First-principles data

## double perovskite Ba2ScNbO6
MGGAC results
remark: doubtful
harmonic mean of the directional hole effective masses: 1.388 m_0

## ordered Hf0.25Ti0.75O2 (C2/m, monoclinic)
PBEsol results
harmonic mean of the directional hole effective masses: 2.600 m_0

## HfZrPdS6 (P1)
r2SCAN results
remark: doubtful
harmonic mean of the directional hole effective masses: 1.319 m_0

## ScAuLiAl (F-43m, cubic)
r2SCAN results
harmonic mean of the directional hole effective masses: 0.393 m_0
polycrystalline shear modulus in the Voigt-Reuss-Hill approximation: 63.66 GPa
E_Hill: 157.4 GPa
elastic constant C11: 150.0 GPa
elastic constant C12: 74.16 GPa

## ordered KTa0.25Nb0.75N2 (P-4, tetragonal)
r2SCAN results
harmonic mean of the directional hole effective masses: 0.993 m_0
median of the optical transition energies: 5.344 eV

## MgCd3Se4 (R3m)
vdW-DF-C09 results
harmonic mean of the directional hole effective masses: 0.244 m_0

## ordered MgS0.25Se0.5Te0.25 (Ama2, orthorhombic)
LDA results
harmonic mean of the directional hole effective masses: 0.490 m_0
ΔE relative to the I-42m configuration: 13.69 meV atom⁻¹

## Cu2MnHfS4 (Fmm2, orthorhombic)
mBEEF results
remark: doubtful
harmonic mean of the directional hole effective masses: 1.615 m_0

## ordered CuCl0.5I0.25Br0.25 (I-4, tetragonal)
LDA results
harmonic mean of the directional hole effective masses: 0.635 m_0

## Mg2AgF5 (Cmcm, orthorhombic)
r2SCAN+D3(BJ) results
remark: doubtful
harmonic mean of the directional hole effective masses: 3.901 m_0

## BaPbSn2O6 (R32, rhombohedral)
PBEsol results
harmonic mean of the directional hole effective masses: 1.758 m_0

## NaMg2AlSeS3 (Cm, monoclinic)
HSE06 results
remark: doubtful
harmonic mean of the directional hole effective masses: 1.716 m_0